{"formula": "monoclinic FePS3", "sg": "No. 12", "xc": "r2SCAN", "remark": "not the ground state", "calculated minimum vertical band gap [eV]": 1.058}
{"formula": "GeBiInTe4", "case": "two-dimensional structure, uniaxially strained by -1.2% along a shortest lattice vector", "xc": "HSE06", "remark": "doubtful: the cells may differ in a second way, such as a distortion that only some of them made, so their differences needn't come from the stated change", "calculated minimum vertical band gap [eV]": 1.036}
{"formula": "LaLuAl2O6", "sg": "P4/nbm", "case": "on the lattice of LaBiAl2O6", "xc": "r2SCAN", "calculated minimum vertical band gap [eV]": 4.025}
{"formula": "LiCaAlF6", "sg": "P-31c", "xc": "LDA", "calculated minimum vertical band gap [eV]": 7.314, "experimental value": "optical gap = 10.7 eV (optical absorption edge)"}
{"formula": "tetragonal CdGeO2", "sg": "No. 129", "xc": "rev-vdW-DF2", "calculated minimum vertical band gap [eV]": 1.719}
{"formula": "monoclinic Sn2SiS4", "sg": "No. 14", "xc": "HSE06@PBE", "calculated minimum vertical band gap [eV]": 2.574, "experimental value": "band gap = 2.0 eV (monoclinic)"}
{"formula": "rock-salt CaS", "sg": "No. 225", "xc": "HSE06@PBE", "calculated minimum vertical band gap [eV]": 4.417, "experimental value": "smallest direct gap = 5.34 eV (NaCl structure, 2 K, at X)"}
{"formula": "cubic Mg3Y2Bi4", "sg": "No. 215", "xc": "HSE06@PBE", "calculated minimum vertical band gap [eV]": 1.850}